GGA-PBEsol gives the open step along [1-100] on the (0001) surface of Ru (P6₃/mmc) (average over 6-fold coordinated Ru atoms (neighbors within 3.15 Å) and both alternating single-layer steps on the unreconstructed stepped (11-26) surface with 4.0 Å wide terraces) an outward relaxation perpendicular to the vicinal surface relative to the bulk-terminated position of -0.18 Å, a mean bond-length relaxation (d − d_bulk)/d_bulk of -3.4 % and a centroid of the occupied d-projected DOS with respect to EF of -2.51 eV.
GGA-PBEsol predicts that the step along [011] on the Al-ended (100) surface of NiAl (Pm-3m) (unreconstructed, one layer high, from the vicinal (6 -1 1) surface with terraces 12.2 Å wide, lowest-energy edge termination in PBEsol at midway chemical potentials, whose least coordinated atom is Al with 7 neighbours, with 1 fewer Al atom per period than the crystal and its terraces would have, mean over the Al atoms with 9 neighbours within 2.98 Å) has an outward relaxation perpendicular to the vicinal surface relative to the bulk-terminated position of -0.05 Å and a mean bond-length relaxation (d − d_bulk)/d_bulk of -1.0 %.
GGA-PBEsol gives the open step along [11-2] on the N-ended (111) surface of TiN (Fm-3m) (unreconstructed, one layer high, from the vicinal (375) surface with terraces 7.4 Å wide, second lowest-energy edge termination in PBEsol at midway chemical potentials, whose least coordinated atom is N with 2 neighbours, stoichiometric, for the N atom with 5 neighbours within 2.53 Å) an outward relaxation perpendicular to the vicinal surface relative to the bulk-terminated position of -0.16 Å and a mean bond-length relaxation (d − d_bulk)/d_bulk of 0.6 %.
GGA-PBEsol gives the step along [1-11] on the (110) surface of MoSi₂ (C11b structure, unreconstructed, one layer high, from the vicinal (4 3 -1) surface with terraces 13.7 Å wide, second lowest-energy edge termination in PBEsol at midway chemical potentials, whose least coordinated atom is Si with 5 neighbours, with 1 more Si atom per period than the crystal and its terraces would have, for the Si atom with 7 neighbours within 3.13 Å) an outward relaxation perpendicular to the vicinal surface relative to the bulk-terminated position of -0.03 Å and a mean bond-length relaxation (d − d_bulk)/d_bulk of -0.3 %.